alpha-Al2O3 (R-3c), Mg on Al's site next to Zn on Al's site, in its lowest form at each charge; DFT-HSE06 (remark: the supercell may bias an open shell's anisotropy; not checked against measurements); lowest principal value of the defect elastic dipole, q = -1, Fermi energy at the valence-band maximum (expansion positive) 7.0 eV; second-largest principal value of the elastic dipole tensor P$_{ij}$ at q = -1 with the Fermi level at the valence band edge (positive sign for expansion) 17.6 eV; largest principal elastic dipole component, q = -1, Fermi level referenced to and set at the VBM (positive sign for lattice dilation) 20.1 eV